Simulation summary

At the r2SCAN level, Rh (space group Fm-3m, no. 225) (uniaxial deformation normal to the (110) planes, Poisson effect suppressed) (remark: not checked against measurements; run without spin, though a magnetic state lies lower at the highest stress; approximate; only a few wavevectors were tested) shows an ideal strength (true stress, limited by phonon instability) of 31.5 GPa and a tensile ε_eng at instability onset of 11.7 %. At the r2SCAN level, RuSi (space group Pm-3m, no. 221) (uniaxial deformation normal to the (100) planes, Poisson effect suppressed) (remark: not checked against measurements; run without spin, though a magnetic state lies lower at the highest stress; approximate; only a few wavevectors were tested) shows an ideal strength (true stress, limited by phonon instability) of 34.5 GPa and a tensile ε_eng at instability onset of 9.2 %. At the r2SCAN level, TiO2 (space group I41/amd) (anatase structure, in shear on (001) along [010], other stresses relaxed) (remark: not checked against measurements; approximate; only a few wavevectors were tested) shows an ideal strength (true stress, limited by elastic instability) of 6.04 GPa and a shear strain (engineering) at the first loss of stability of 19.6 %. At the PBEsol level, Co (space group Fm-3m, no. 225) ([100] tensile deformation with full transverse and shear relaxation) (remark: not checked against measurements; approximate; only a few wavevectors were tested) shows an ideal strength (true stress, limited by phonon instability) of 25.5 GPa and a tensile ε_eng at instability onset of 13.1 %. According to r2SCAN, WC (space group P-6m2, no. 187) (structure type WC, tensile axis ∥ [0001], other σ_ij = 0) (remark: not checked against measurements; approximate; only a few wavevectors were tested) has an ideal strength (true stress, limited by phonon instability) of 83.8 GPa and a tensile ε_eng at instability onset of 12.5 %. According to r2SCAN, W5Si3 (space group I4/mcm, no. 140) (structure type W5Si3, tensile axis ∥ [110], other σ_ij = 0) (remark: not checked against measurements; approximate; only a few wavevectors were tested) has an ideal strength (true stress, limited by elastic instability) of 25.8 GPa and a tensile ε_eng at instability onset of 10.0 %. At the PBEsol level, Ni3Al (space group Pm-3m) (L12 structure, in shear on (111) along [11-2], other stresses relaxed) (remark: not checked against measurements; approximate; only a few wavevectors were tested) shows an ideal strength (true stress, limited by phonon instability) of 4.13 GPa and a shear strain (engineering) at the first loss of stability of 13.5 %. According to r2SCAN, Al3Ta (space group I4/mmm, no. 139) (D0₂₂ structure, (001)[010] shear at a constant hydrostatic pressure of 4 GPa, other stresses relaxed, stress and strain measured from the pressurized state) (remark: not checked against measurements; approximate; only a few wavevectors were tested) has an ideal strength (true stress, limited by phonon instability) of 20.2 GPa and a shear strain (engineering) at the first loss of stability of 21.8 %. At the r2SCAN level, RuO2 (space group P42/mnm) (rutile-type structure, in shear on (010) along [001], other stresses relaxed) (remark: not checked against measurements; run without spin, though a magnetic state lies lower at the highest stress; approximate; only a few wavevectors were tested) shows an ideal strength (true stress, limited by phonon instability) of 27.9 GPa and a shear strain (engineering) at the first loss of stability of 25.5 %.